Computed values

* AlI3Cl4 [Pmn21]: r2SCAN+rVV10 avg. Bader charge (Al) 2.45 e, avg. Bader charge (I) 0.23 e, avg. Bader charge (Cl) -0.78 e
* Sr-Mg-Zn compound SrMg3Zn [P21/m]: r²SCAN avg. Bader charge (Sr) 1.24 e, avg. Bader charge (Mg) 0.43 e, avg. Bader charge (Zn) -2.53 e
* C5H10N2O8Zn [P-1]: r2SCAN+rVV10 avg. Bader charge (N) -0.78 e, avg. Bader charge (H) 0.58 e, avg. Bader charge (Zn) 1.44 e, avg. Bader charge (C) 0.88 e, avg. Bader charge (O) -1.26 e
* Ca3LaMn2Ir2O12 [P1]: r2SCAN+U avg. Bader charge (Ca) 1.61 e, avg. Bader charge (La) 2.15 e, avg. Bader charge (Mn) 1.81 e, avg. Bader charge (Ir) 1.87 e, avg. Bader charge (O) -1.19 e
* Al2O3 [Pna21]: r²SCAN avg. Bader charge (Al) 2.58 e, avg. Bader charge (O) -1.72 e
* C8H4Cu2IN5 [C2/c]: r2SCAN+rVV10 avg. Bader charge (Cu) 0.65 e, avg. Bader charge (C) 0.26 e, avg. Bader charge (N) -0.65 e, avg. Bader charge (H) 0.08 e, avg. Bader charge (I) -0.44 e
* Co2PdGe2 [P4/mbm]: r²SCAN avg. Bader charge (Co) -0.02 e, avg. Bader charge (Pd) -0.23 e, avg. Bader charge (Ge) 0.14 e
* Sr2ScWO6 (strontium scandium tungsten oxide) [R-3]: r2SCAN+U avg. Bader charge (Sr) 1.63 e, avg. Bader charge (Sc) 2.09 e, avg. Bader charge (W) 2.86 e, avg. Bader charge (O) -1.37 e
* PbAc3Ga5O14 (lead actinium gallium oxide) [P321]: r²SCAN avg. Bader charge (Pb) 2.16 e, avg. Bader charge (Ga) 1.91 e, avg. Bader charge (Ac) 2.36 e, avg. Bader charge (O) -1.34 e
* NpBr3·6H2O [P2/c]: r2SCAN+rVV10 avg. Bader charge (Np) 2.26 e, avg. Bader charge (O) -1.24 e, avg. Bader charge (H) 0.61 e, avg. Bader charge (Br) -0.71 e
* cubic CsEuCl3: r2SCAN+rVV10 avg. Bader charge (Cs) 0.90 e, avg. Bader charge (Eu) 1.57 e, avg. Bader charge (Cl) -0.82 e
* Hf-Pt-Cu-Zn compound Hf2Pt2CuZn [Ibam]: r²SCAN avg. Bader charge (Hf) 1.85 e, avg. Bader charge (Pt) -1.89 e, avg. Bader charge (Cu) -0.15 e, avg. Bader charge (Zn) 0.22 e
* Sr-Fe-Al compound SrFeAl4 [Pmma]: r²SCAN avg. Bader charge (Sr) 1.28 e, avg. Bader charge (Fe) -3.83 e, avg. Bader charge (Al) 0.64 e
* Zr-Ti-Ga compound ZrTi2Ga [P4/mmm]: r²SCAN avg. Bader charge (Zr) 0.55 e, avg. Bader charge (Ti) 0.55 e, avg. Bader charge (Ga) -1.65 e
* Ag5Au6Ge (silver gold germanide) [Immm]: r²SCAN avg. Bader charge (Ag) 0.22 e, avg. Bader charge (Au) -0.25 e, avg. Bader charge (Ge) 0.38 e
* CaCo2(PO4)2 [C2/c]: r2SCAN+U avg. Bader charge (Ca) 1.67 e, avg. Bader charge (Co) 1.46 e, avg. Bader charge (P) 3.88 e, avg. Bader charge (O) -1.54 e
* Na4AgF5 (sodium silver fluoride) [Immm]: r²SCAN avg. Bader charge (Na) 0.89 e, avg. Bader charge (Ag) 0.72 e, avg. Bader charge (F) -0.86 e
* CaYNi2In4 [Amm2]: r²SCAN avg. Bader charge (Ca) 1.35 e, avg. Bader charge (Y) 1.62 e, avg. Bader charge (Ni) -0.85 e, avg. Bader charge (In) -0.32 e
* Sr-Pd-Pt-Bi compound Sr2Pd3PtBi4 [P-4m2]: r2SCAN+rVV10 avg. Bader charge (Sr) 1.44 e, avg. Bader charge (Pd) -0.68 e, avg. Bader charge (Pt) -1.00 e, avg. Bader charge (Bi) 0.04 e
* PdSe2 (palladium selenide) [R-3m]: r2SCAN+rVV10 avg. Bader charge (Pd) 0.30 e, avg. Bader charge (Se) -0.15 e
* Zr2W4Zn3C3 (zirconium tungsten zinc carbide) [C2/c]: r²SCAN avg. Bader charge (Zr) 1.61 e, avg. Bader charge (W) 0.79 e, avg. Bader charge (Zn) -0.39 e, avg. Bader charge (C) -1.74 e
* Mn-Pd-Ag compound MnPd4Ag [Pmmm]: r²SCAN avg. Bader charge (Mn) 0.89 e, avg. Bader charge (Pd) -0.26 e, avg. Bader charge (Ag) 0.13 e
* Cr2S3 (chromium sulfide) [P-1]: r²SCAN avg. Bader charge (Cr) 1.39 e, avg. Bader charge (S) -0.93 e
* PtRuO4 (platinum ruthenium oxide) [Cmmm]: r²SCAN avg. Bader charge (Pt) 1.73 e, avg. Bader charge (Ru) 1.91 e, avg. Bader charge (O) -0.91 e
* Tb3NS3 [Pnma]: r²SCAN avg. Bader charge (Tb) 1.95 e, avg. Bader charge (N) -1.75 e, avg. Bader charge (S) -1.37 e
* ErPtF7 (erbium platinum fluoride) [P21/c]: r²SCAN avg. Bader charge (Er) 2.42 e, avg. Bader charge (Pt) 2.11 e, avg. Bader charge (F) -0.65 e
* La-Pd-Al compound La4Pd3Al [Pmm2]: r²SCAN avg. Bader charge (La) 1.30 e, avg. Bader charge (Pd) -1.49 e, avg. Bader charge (Al) -0.71 e
* V-Pt-Ga compound V4PtGa [Cmc21]: r²SCAN avg. Bader charge (V) 0.48 e, avg. Bader charge (Pt) -1.54 e, avg. Bader charge (Ga) -0.37 e
* NaBa2CeF8 (sodium barium cerium fluoride) [I-4m2]: r2SCAN+U avg. Bader charge (Na) 0.93 e, avg. Bader charge (Ba) 1.71 e, avg. Bader charge (Ce) 2.35 e, avg. Bader charge (F) -0.84 e
* Lu-Os-Ag compound Lu2OsAg [Fm-3m]: r²SCAN avg. Bader charge (Lu) 1.52 e, avg. Bader charge (Os) -2.11 e, avg. Bader charge (Ag) -0.92 e
* NaTlTiCl6 (sodium thallium titanium chloride) [P312]: r2SCAN+rVV10 avg. Bader charge (Na) 0.88 e, avg. Bader charge (Tl) 0.81 e, avg. Bader charge (Ti) 2.12 e, avg. Bader charge (Cl) -0.63 e
* FrNaCdS2 [I-4m2]: r2SCAN+rVV10 avg. Bader charge (Fr) 0.82 e, avg. Bader charge (Na) 0.82 e, avg. Bader charge (Cd) 0.77 e, avg. Bader charge (S) -1.20 e